Computed values

Q: What does r²SCAN give for the (10-10) surface of Bi2O6U (space group P-3m1) (d_slab = 10.0 Å)?
A: The surface energy is 0.87 J/m2.

Task: estimate the HSE06 result for the (100) surface of AlAu2BaGa (space group P4/nmm) (d_slab = 6.9 Å) (remark: doubtful: it includes the strain energy of another functional's geometry).
Answer: surface energy 0.72 J/m2

Q: What does r²SCAN give for Ca4As2ClI (space group C2/m)?
A: The volume is 28.9 Å³/atom.

Task: estimate the r²SCAN result for the (001) surface of InPd (space group P213) (d_slab = 5.2 Å) (remark: doubtful).
Answer: density of states within about 0.2 eV of the Fermi level 0.514 states/eV per atom